Calculated properties

We ran DFT (PBEsol) on La4S2TeSeH4 (C2/m) (+0.75% biaxial strain in the (010) plane) and found that its volume is 19.0 Å3/atom. When ordered TlAgSe0.5Te0.5 (P-6m2, hexagonal) is calculated with r2SCAN meta-GGA (remark: doubtful: the gap is so narrow that the bands may be crossed or inverted), the theoretical energy band gap is 0.08 eV. We ran PBEsol+D3(BJ) on Zn2Al2Se5 (P-3m1, trigonal) and found that its lowest Γ-point phonon frequency excluding acoustic modes (imaginary reported as negative) is -55.92 cm⁻¹. When AgCu2I4 (P-42m, tetragonal) ((001)-plane biaxial strain: -2.4%) is calculated with GFN1-xTB (tight binding), the lowest Γ-point phonon frequency excluding acoustic modes (imaginary reported as negative) is 49.86 cm⁻¹. We ran HSE06 hybrid DFT on L12 Ni3Co (Pm-3m) (+0.8% biaxial strain in the (001) plane) (remark: doubtful: the cells may be in different spin or electronic states, so their differences needn't come from the stated change) and found that its lowest Γ-point phonon frequency excluding acoustic modes (imaginary reported as negative) is 195.9 cm⁻¹. When MgCdInBi (Pmmm, orthorhombic) is calculated with DFT-LDA, the theoretical energy band gap is 0.00 eV. We ran r2SCAN meta-GGA on LaTiBiO6 (P312, trigonal) and found that its formation energy is -2.53 eV atom⁻¹. We ran r2SCAN meta-GGA on ordered Cd0.25Hg0.5Zn0.25Te (P-4m2, tetragonal) ((110)-plane biaxial strain: +2%) and found that its ΔE vs. the undeformed cell is 3.568 meV/atom and its mean in-plane normal stress in the tension-positive convention is 0.837 GPa.